Computed values

HSE06 hybrid DFT predicts that the (001) face of orthorhombic Nb5Ru6Pt in Immm (19.0 Å slab) has a theoretical E_g of 0.00 eV.